First-principles data

With r²SCAN, we obtain for a self-trapped hole in Mg2SnS4 (Pnma) a self-trapping energy of 0.10 eV, an energy level above the valence band maximum of 0.64 eV and a lattice deformation energy of 0.54 eV. With r²SCAN, we obtain for the (001) surface of GdOCl (P4/nmm) (ending in Cl over Gd, from the bulk band edges) an electron affinity χ of 3.21 eV. Calculations on Ge migration by the interstitial mechanism in GaP (F-43m) (zinc-blende, charge +2) with r²SCAN yield a 3D migration barrier of 1.28 eV. Calculations on a Li interstitial defect in wurtzite GaN (P6₃mc) with HSE (remark: shallow levels aren't counted) yield a most favorable charge state for all E_F from VBM to CBM of 1 e. Calculations on Tm-site Zr in trigonal Ac1 O6 Tm1 W1 (P312) with r²SCAN with HSE06 band edges (remark: further charges may be stable; 4f levels left out) yield a charge-state transition level (+/0) referenced to the VBM of 3.61 eV and a charge-state transition level (+/0) under the CBM of 1.07 eV. With r²SCAN, we obtain for orthorhombic Ca1 O3 Sn1 (Pnma) a formation energy relative to the convex hull of 0.0 meV per atom, a cohesive energy of 5.27 eV/atom, a volumetric mass density of 5.55 g/cc and a formation energy per atom including spin-orbit coupling of -2.495 eV/atom. As measured, Ca1 O3 Sn1 (Pnma) has a density of 5.572 g/cm³ (perovskite type, X-ray cell volume). Calculations on the In–Pd exchange defect in CsCl-type PdIn (charge: 0) with r²SCAN yield an antisite pair formation energy (nearby sites) of 1.36 eV. Calculations on Mg on Hf's site next to S on O's site in monoclinic HfO2 (P21/c) with HSE (remark: Mg_Hf–S_O(+6) may not be converged; the host may rearrange around Mg_Hf(+2); S_O(+8) may not be converged) yield a binding energy E_b for Fermi level at the host's own trapped hole's level (positive = bound) of 2.42 eV. With r²SCAN, we obtain for rhombohedral Ca3 Li1 O6 Os1(011̄2) (R3̄c) (terminated by a half layer of LiCa over O, from the bulk band edges) an electron affinity χ of 1.30 eV. With r²SCAN with HSE06 band edges, we obtain for Ba on K's site in K2TiO3 (Cmcm) (remark: further charges may be stable) a charge-state transition level (+/0) referenced to the VBM of 4.19 eV and a charge-state transition level (+/0) under the CBM of 1.00 eV. Calculations on an Al monovacancy in θ-Al₂O₃ (C2/m) with HSE (remark: v_Al(-3) may not be converged; shallow levels aren't counted) yield a lowest stable charge state q_min of -3 e. With r²SCAN, we obtain for the (110) surface of ScMn4Al8 (I4/mmm) (ending in half a plane of Mn over 2 Al) an E_surf of 1.83 J m-2. Calculations on monoclinic Mg(H₂PO₄)₂·2H₂O (P2₁/c) with HSE yield a calculated 1L band gap of 7.10 eV. With r²SCAN with HSE06 band edges, we obtain for a Be monovacancy in wurtzite BeTe (under the most favorable growth conditions for the defect) a midgap formation energy of 0.01 eV. With HSE, we obtain for monoclinic Nb1 Nd1 O4(110) (C2/c) (terminated by NdO over O, from the bulk band edges) (remark: 4f levels left out) an E_vac − E_VBM of 6.01 eV. With r²SCAN with HSE06 band edges, we obtain for a Mg monovacancy in diopside (CaMgSi₂O₆) (C2/c) (under the most favorable growth conditions for the defect) (remark: further charges may be stable) a midgap formation energy of 1.87 eV.